formula & system & functional & remark & result \\
\hline
a 3-atom W cluster on β-Si3N4(0001) with 6.0 Si-H and 6.0 NH per nm² & lowest form found, including any reaction with the surface & PBEsol & the same calculation in r2SCAN+rVV10 missed its lab check; it reacts with the surface, and a lower structure may well be missing & average adatom–adatom binding energy per atom of the cluster, isolated-adatom reference (positive = attractive) 2.07 eV; energy per atom relative to the bulk metal 3.16 eV; mean adsorption energy per atom relative to free atoms (positive = exothermic) 5.98 eV \\
reaction Sc(Me-amd)* + H* → Sc* + HMe-amd* on Sc/Si-terminated ScSi(010) (axes c < a < b) & HMe-amd: N,N'-dimethylacetamidine, Me-amd: N,N'-dimethylacetamidinate & optB88-vdW//rev-vdW-DF2 & this method puts whole depositions too far uphill; the program warned about an electronic state & ΔEr (each adsorbed species calculated separately) 2.29 eV \\
the gas-phase abstraction Nb((CH3)3CN)(N(CH3)2)3 + H → Nb(CH3C(CH2)(CH3)N)(N(CH3)2)3 + H2 & - & ωB97X-D3(BJ) & - & partial atomic charge (Hirshfeld) on Nb in product 1 0.78 e; length of the hydrogen–hydrogen bond formed in the second reaction product 0.76 Å; Mayer bond order of the newly formed hydrogen–hydrogen bond in the second product 1.00 \\
AlH(CH₃)I* → Al(CH₃)I* + H* on the Al-terminated Al₃Ti(110) surface & - & r²SCAN+rVV10//rev-vdW-DF2 & the same calculation in rev-vdW-DF2 missed its lab check & forward barrier Ea,fwd, referenced to the adsorbed reactant 0.39 eV; transition-state energy referenced to the vapor-phase reactant -1.71 eV \\
amorphous phase of In-Ga-Zn-O with 1:3:2 cation stoichiometry & O atom (bonded to 2 In and 1 Ga at 1.87 to 2.22 Å), defect-free, melt-quenched sample 4 & HSE06 on r²SCAN geometries & such values missed their lab check; a learned potential made the glass & ¹⁷O NMR quadrupolar coupling parameter C_Q 5.93 MHz \\
NiSi(010) (clean surface, Pnma indexing, b = shortest axis) & surface Ni atom (bonded to 4 Si, and to S of the adsorbate; 0.2 Å above the adsorbate-free surface's top heavy atom; one of 2 alike) beside intact adsorbed H2S, adsorbed at an areal density of 0.89/nm² & r²SCAN ΔSCF on r²SCAN+rVV10 geometries & its lab check passed, but had no case like this; the thin slab distorts; the surface is metastable, as it has a lower form; its calibration, in a metal, may not carry over; at best metastable, as a reacted form is lower; a bond of the surface opens & nickel 2p3/2 electron binding energy below the Fermi level after calibration against a single experimental peak 852.96 eV \\
gaseous Mo(NtBu)H⁻ & triplet, anion of: (tert-butylimido)hydridomolybdenum & ωB97M-V//ωB97X-D3(BJ) & a ground state's spin is unsure & relative electronic energy of the quintet state (triplet = 0) 0.22 eV \\
TiO₂:Ta (anatase, 4 Ta in place of Ti plus 1 vacant Ti site per 16 f.u.) & most stable configuration found, cell and ions fully relaxed, P-4m2 symmetry & r²SCAN+rVV10 & not checked against measurements & smallest lattice constant 3.833 Å; intermediate lattice parameter 3.833 Å; longest cell parameter 9.452 Å; V_cell/Z 34.72 Å3; maximum displacement d_max from ideal sites 0.30 Å \\